| Compound | System | Method | Remark | Result |
|---|---|---|---|---|
| amorphous HfO2 with 6.7×10¹⁴ OH/cm² | reaction O-H* + HfCp(OMe)3 → O-Hf(C5H5)(OMe)2* + MeOH (HfCp(OMe)3 = (cyclopentadienyl)trimethoxohafnium) at a full inhibitor layer of (dimethylamino)trimethylsilane (bound by SiMe3(NMe2) + H* → SiC3H9* + C2H7N; 2.5 per nm²), 1.19 nm² cell, gas at 10 Pa | transition-state theory on rev-vdW-DF2//r2SCAN+rVV10 | not checked against measurements; one patch of a glass that a learned potential made; with estimated vibrations | log10 of the net rate per site in s⁻¹ at 150 °C, for this reaction in the absence of competing ones -13.7; log10 of the net rate per site in s⁻¹ at 250 °C, for this reaction in the absence of competing ones -12.5; log10 of the net rate per site in s⁻¹ at 350 °C, for this reaction in the absence of competing ones -11.7 |
| 4H-SiC(0001) with each outermost Si atom capped by a single OH | reaction O-H* + HfCp(NMe2)3 → O-Hf(C5H5)(NMe2)2* + HNMe2 (HfCp(NMe2)3 = (cyclopentadienyl)tris(dimethylamido)hafnium), 0.98 nm² cell, gas at 10 Pa | transition-state theory on r2SCAN+rVV10 | this method missed its lab check on sticking probabilities; a higher saddle may lie on the way; on the hexagonally stacked one of this polytype's two terraces | log10 of the net rate per site in s⁻¹ at 150 °C, for this reaction in the absence of competing ones 2.7; log10 of the net rate per site in s⁻¹ at 250 °C, for this reaction in the absence of competing ones 1.5; log10 of the net rate per site in s⁻¹ at 350 °C, for this reaction in the absence of competing ones 0.6; log10 of the net rate per site in s⁻¹ at 450 °C, for this reaction in the absence of competing ones 0.1 |
| amorphous SiO2 with 4.1 OH per nm² | reaction O-H* + GaCl3 → O-GaCl2* + HCl at a full inhibitor layer of (dimethylamino)trimethylsilane (bound by SiMe3(NMe2) + H* → SiC3H9* + C2H7N; 2.8 per nm²), 1.45 nm² cell, gas at 10 Pa | transition-state theory on r2SCAN+rVV10 | not checked against measurements; includes a rearrangement of the surface; one patch of a glass that a learned potential made; the slab has a lower form; with estimated vibrations | log10 of the net rate per site in s⁻¹ at 150 °C, for this reaction in the absence of competing ones -1.7; log10 of the net rate per site in s⁻¹ at 250 °C, for this reaction in the absence of competing ones -1.6; log10 of the net rate per site in s⁻¹ at 350 °C, for this reaction in the absence of competing ones -1.5 |
| clean (111) facet of Ir | reaction HfCp(NMe2)3 → C11H22HfN3* + H* (by C-H scission; HfCp(NMe2)3 = (cyclopentadienyl)tris(dimethylamido)hafnium), 1.02 nm² cell, gas at 10 Pa | transition-state theory on optB88-vdW//r2SCAN+rVV10 | r2SCAN+rVV10 missed its lab check on sticking probabilities; assumes that the H is carried off; crowded by its periodic images; the adsorbed molecule has a nearly broken bond | log10 of the net rate per site in s⁻¹ at 150 °C, for this reaction in the absence of competing ones 2.2; log10 of the net rate per site in s⁻¹ at 250 °C, for this reaction in the absence of competing ones 3.9; log10 of the net rate per site in s⁻¹ at 350 °C, for this reaction in the absence of competing ones 4.0; log10 of the net rate per site in s⁻¹ at 450 °C, for this reaction in the absence of competing ones 4.0 |